{"formula": "rhombohedral TeSe₂", "sg": "R-3m, rhombohedral", "xc": "r2SCAN with spin–orbit coupling", "hole-band spin splitting [meV]": 0.00, "valence-band spin-splitting constant [eV Å]": 0.00, "CB spin splitting [meV]": 0.00, "conduction-band spin-splitting constant α [eV Å]": 0.00}